{"compound": "Heusler Ni2MgIn", "method": "DFT-LDA", "N(E) within ~0.2 eV of E_F [states/eV per atom]": 0.570, "Fermi-surface average of v_F [10⁵ m/s]": 6.020}